Simulation summary

Zr2OsPdSb2 [I-42d] was studied in r2SCAN shifted to the HSE06 gap, where its calculated onset above band gap equals 0.53 eV, its onset of direct absorption at 10 per μm equals 2.19 eV, its direct absorption at 589 nm equals 4.5 per μm and its efficiency of an ideal solar cell 0.5 μm thick by direct absorption equals 19.2 %.
Within r2SCAN shifted to the HSE06 gap, Ag8TiS6 [Pmn21] is found to have a calculated onset above band gap of 0.07 eV, an onset of direct absorption at 10 per μm of 2.30 eV, a direct absorption at 589 nm of 4.1 per μm and an efficiency of an ideal solar cell 0.5 μm thick by direct absorption of 26.2 %.
MoSeS [P-3m1] was studied in r2SCAN+rVV10 shifted to the HSE06 gap, where its calculated onset above band gap equals 0.70 eV, its onset of direct absorption at 10 per μm equals 2.03 eV, its direct absorption at 589 nm equals 14 per μm and its efficiency of an ideal solar cell 0.5 μm thick by direct absorption equals 13.2 %.
Within r2SCAN+rVV10 shifted to the HSE06 gap, Cs3SrSn2Br9 [P-3m1] is found to have a calculated onset above band gap of 0.11 eV, an onset of direct absorption at 10 per μm of 3.03 eV, a direct absorption at 589 nm of 0.00 per μm and an efficiency of an ideal solar cell 0.5 μm thick by direct absorption of 8.9 %.
Ba2Ag2US5 [C2/m] was studied in r2SCAN+rVV10 shifted to the HSE06 gap, where its calculated onset above band gap equals 0.25 eV, its onset of direct absorption at 10 per μm equals 3.31 eV, its direct absorption at 589 nm equals 0.00 per μm and its efficiency of an ideal solar cell 0.5 μm thick by direct absorption equals 15.1 %.
Within r2SCAN+U shifted to the HSE06 gap, Rb2TlFeO4 [I-4] is found to have a calculated onset above band gap of 0.09 eV, an onset of direct absorption at 10 per μm of 3.12 eV, a direct absorption at 589 nm of 0.00 per μm and an efficiency of an ideal solar cell 0.5 μm thick by direct absorption of 7.9 %.
C2H8Hg3NSb3Se8 [Aem2] was studied in r2SCAN+rVV10 shifted to the HSE06 gap, where its calculated onset above band gap equals 0.03 eV, its onset of direct absorption at 10 per μm equals 2.70 eV, its direct absorption at 589 nm equals 0.00 per μm and its efficiency of an ideal solar cell 0.5 μm thick by direct absorption equals 12.6 %.
Within r2SCAN+rVV10 shifted to the HSE06 gap, K2NpPuBr8 [P-1] is found to have a calculated onset above band gap of 0.16 eV, an onset of direct absorption at 10 per μm of 5.24 eV, a direct absorption at 589 nm of 0.00 per μm and an efficiency of an ideal solar cell 0.5 μm thick by direct absorption of 3.3 %.
Within r2SCAN+rVV10 shifted to the HSE06 gap, Sn2As2Te5 [P-3m1] is found to have a calculated onset above band gap of 0.01 eV, an onset of direct absorption at 10 per μm of 0.56 eV, a direct absorption at 589 nm of 120 per μm and an efficiency of an ideal solar cell 0.5 μm thick by direct absorption of 4.8 %.
Within r2SCAN+rVV10 shifted to the HSE06 gap, Rb2SnBr6 [I4/m] is found to have a calculated onset above band gap of 0.50 eV, an onset of direct absorption at 10 per μm of 3.63 eV, a direct absorption at 589 nm of 0.00 per μm and an efficiency of an ideal solar cell 0.5 μm thick by direct absorption of 6.6 %.
Within r2SCAN+rVV10 shifted to the HSE06 gap, CuCdAlTe3 [Cm] is found to have a calculated onset above band gap of 0.25 eV, an onset of direct absorption at 10 per μm of 2.80 eV, a direct absorption at 589 nm of 3.3 per μm and an efficiency of an ideal solar cell 0.5 μm thick by direct absorption of 25.3 %.
Within r2SCAN+U shifted to the HSE06 gap, BaFeF6 [I4/mmm] is found to have a calculated onset above band gap of 0.21 eV, an onset of direct absorption at 10 per μm of 2.14 eV, a direct absorption at 589 nm of 7.6 per μm and an efficiency of an ideal solar cell 0.5 μm thick by direct absorption of 12.7 %.
CaBi2O4 [Cm] was studied in r2SCAN shifted to the HSE06 gap + SOC, where its calculated onset above band gap equals 0.42 eV, its onset of direct absorption at 10 per μm equals 3.03 eV, its direct absorption at 589 nm equals 0.00 per μm and its efficiency of an ideal solar cell 0.5 μm thick by direct absorption equals 9.9 %.
Within r2SCAN shifted to the HSE06 gap + SOC, ZnInGaTe4 [I-4] is found to have a calculated onset above band gap of 0.13 eV, an onset of direct absorption at 10 per μm of 2.37 eV, a direct absorption at 589 nm of 3.7 per μm and an efficiency of an ideal solar cell 0.5 μm thick by direct absorption of 26.6 %.
Within r2SCAN+rVV10 shifted to the HSE06 gap, GdI2 [P6_3/mmc] is found to have a calculated onset above band gap of 1.25 eV, an onset of direct absorption at 10 per μm of 2.32 eV, a direct absorption at 589 nm of 0.82 per μm and an efficiency of an ideal solar cell 0.5 μm thick by direct absorption of 8.8 %.
Na2USnSe4 [P2/m] was studied in r2SCAN+rVV10 shifted to the HSE06 gap, where its calculated onset above band gap equals 0.34 eV, its onset of direct absorption at 10 per μm equals 2.21 eV, its direct absorption at 589 nm equals 5.6 per μm and its efficiency of an ideal solar cell 0.5 μm thick by direct absorption equals 21.1 %.
Within r2SCAN+rVV10 shifted to the HSE06 gap, ZnIn2Te2Se2 [P1] is found to have a calculated onset above band gap of 0.14 eV, an onset of direct absorption at 10 per μm of 2.60 eV, a direct absorption at 589 nm of 3.7 per μm and an efficiency of an ideal solar cell 0.5 μm thick by direct absorption of 25.9 %.
Within r2SCAN+U shifted to the HSE06 gap, FeSeO4 [Cmcm] is found to have a calculated onset above band gap of 0.87 eV, an onset of direct absorption at 10 per μm of 5.13 eV, a direct absorption at 589 nm of 0.00 per μm and an efficiency of an ideal solar cell 0.5 μm thick by direct absorption of 2.1 %.
Within r2SCAN+rVV10 shifted to the HSE06 gap, BaGa4Se7 [Pmn2_1] is found to have a calculated onset above band gap of 0.25 eV, an onset of direct absorption at 10 per μm of 3.32 eV, a direct absorption at 589 nm of 0.00 per μm and an efficiency of an ideal solar cell 0.5 μm thick by direct absorption of 4.8 %.
Within r2SCAN+rVV10 shifted to the HSE06 gap, Tl2TeI2Cl4 [I4/m] is found to have a calculated onset above band gap of 0.42 eV, an onset of direct absorption at 10 per μm of 2.81 eV, a direct absorption at 589 nm of 0.00 per μm and an efficiency of an ideal solar cell 0.5 μm thick by direct absorption of 6.0 %.
Within r2SCAN+rVV10 shifted to the HSE06 gap, TaOCl2 [C2/m] is found to have a calculated onset above band gap of 0.30 eV, an onset of direct absorption at 10 per μm of 3.66 eV, a direct absorption at 589 nm of 0.89 per μm and an efficiency of an ideal solar cell 0.5 μm thick by direct absorption of 7.8 %.
AcFeIrO6 [P312] was studied in r2SCAN+U shifted to the HSE06 gap, where its calculated onset above band gap equals 0.00 eV, its onset of direct absorption at 10 per μm equals 1.86 eV, its direct absorption at 589 nm equals 19 per μm and its efficiency of an ideal solar cell 0.5 μm thick by direct absorption equals 31.5 %.
Within r2SCAN+rVV10 shifted to the HSE06 gap, tetragonal Rb2TeBr6 is found to have a calculated onset above band gap of 0.31 eV, an onset of direct absorption at 10 per μm of 2.96 eV, a direct absorption at 589 nm of 0.00 per μm and an efficiency of an ideal solar cell 0.5 μm thick by direct absorption of 5.5 %.
CsRb4KSb2 [P-6m2] was studied in r2SCAN+rVV10 shifted to the HSE06 gap, where its calculated onset above band gap equals 0.37 eV, its onset of direct absorption at 10 per μm equals 1.65 eV, its direct absorption at 589 nm equals 14 per μm and its efficiency of an ideal solar cell 0.5 μm thick by direct absorption equals 10.0 %.
Within r2SCAN shifted to the HSE06 gap, Ca3Ce2TiP6 [C2/m] is found to have a calculated onset above band gap of 0.65 eV, an onset of direct absorption at 10 per μm of 1.36 eV, a direct absorption at 589 nm of 62 per μm and an efficiency of an ideal solar cell 0.5 μm thick by direct absorption of 11.1 %.
Within r2SCAN+rVV10 shifted to the HSE06 gap, CdGa2I6 [R3] is found to have a calculated onset above band gap of 0.57 eV, an onset of direct absorption at 10 per μm of 3.11 eV, a direct absorption at 589 nm of 0.00 per μm and an efficiency of an ideal solar cell 0.5 μm thick by direct absorption of 2.8 %.
Ba5As2O2 [Fmmm] was studied in r2SCAN+rVV10 shifted to the HSE06 gap, where its calculated onset above band gap equals 0.15 eV, its onset of direct absorption at 10 per μm equals 2.05 eV, its direct absorption at 589 nm equals 10 per μm and its efficiency of an ideal solar cell 0.5 μm thick by direct absorption equals 29.5 %.
Within r2SCAN+rVV10 shifted to the HSE06 gap, Rb3Sc2UTe6 [C2/m] is found to have a calculated onset above band gap of 0.07 eV, an onset of direct absorption at 10 per μm of 1.46 eV, a direct absorption at 589 nm of 4.2 per μm and an efficiency of an ideal solar cell 0.5 μm thick by direct absorption of 25.9 %.
Sr2LaUS6 [P2_1/c] was studied in r2SCAN+rVV10 shifted to the HSE06 gap, where its calculated onset above band gap equals 0.51 eV, its onset of direct absorption at 10 per μm equals 3.44 eV, its direct absorption at 589 nm equals 0.00 per μm and its efficiency of an ideal solar cell 0.5 μm thick by direct absorption equals 3.4 %.
o-Zr3N4 was studied in r2SCAN shifted to the HSE06 gap, where its calculated onset above band gap equals 0.20 eV, its onset of direct absorption at 10 per μm equals 3.13 eV, its direct absorption at 589 nm equals 0.38 per μm and its efficiency of an ideal solar cell 0.5 μm thick by direct absorption equals 17.5 %.
ScSiTe3 [P-31m] was studied in r2SCAN+rVV10 shifted to the HSE06 gap, where its calculated onset above band gap equals 0.56 eV, its onset of direct absorption at 10 per μm equals 2.35 eV, its direct absorption at 589 nm equals 6.4 per μm and its efficiency of an ideal solar cell 0.5 μm thick by direct absorption equals 17.3 %.
GdPSe2S2 [P-1] was studied in r2SCAN+rVV10 shifted to the HSE06 gap, where its calculated onset above band gap equals 0.49 eV, its onset of direct absorption at 10 per μm equals 3.56 eV, its direct absorption at 589 nm equals 0.00 per μm and its efficiency of an ideal solar cell 0.5 μm thick by direct absorption equals 8.9 %.